Computed values

C8H4CuN4NiS4 (space group P42/mmc) / r²SCAN+rVV10 / net moment: 0.04 μB/atom
YFeNiP2 (space group I-4m2, no. 119) / r²SCAN / net moment: 0.37 μB/atom
Y6Sc2Zn (space group P4_2/mnm, no. 136) / r²SCAN / net moment: 0.00 μB/atom
Sr2BiCoO6 (space group I4/m, no. 87) / r²SCAN+U / net moment: 0.00 μB/atom
Ba4RuIr2O10 (space group Cmc2_1, no. 36) / r²SCAN / net moment: 0.12 μB/atom
Cs2YPaSe4 (space group P2/m, no. 10) / r²SCAN+rVV10 / net moment: 0.00 μB/atom
SrUVO6 (space group P312, no. 149) / r²SCAN+U / net moment: 0.11 μB/atom
MgFeRh4Ga2 (space group P4/mmm, no. 123) / r²SCAN / net moment: 0.56 μB/atom
Sc2MgN (space group P63/mmc) / r²SCAN / net moment: 0.00 μB/atom
HfZr2Fe9 (space group R-3m, no. 166) / r²SCAN / net moment: 1.50 μB/atom
Cu3TiF8 (space group P1, no. 1) / r²SCAN+U / net moment: 0.00 μB/atom
Rb3CeNb2O8 (space group P-3m1) / r²SCAN+U / net moment: 0.07 μB/atom
Li6Co2O7 (space group P-1, no. 2) / r²SCAN+U / net moment: 0.00 μB/atom
Cs2CuPdCl6 (space group I4/mmm, no. 139) / r²SCAN+rVV10 / net moment: 0.06 μB/atom
Cs2KMo3F12 (space group R-3m, no. 166) / r²SCAN+U / net moment: 0.17 μB/atom
Li2CuPtO4 (space group P2/m, no. 10) / r²SCAN+U / net moment: 0.00 μB/atom